Computed values

r2SCAN on HSE06 geometries predicts that the Te–vacancy pair in diamond cubic Si in Fd-3m (charge +1, spin 1/2, about Cs symmetry, nucleus: Te with 3 Si at 2.59 to 2.60 Å, part of the defect, 3.74 Å from the atom with the most spin) has a spin density integrated over the atom's Voronoi cell of 0.010 electrons.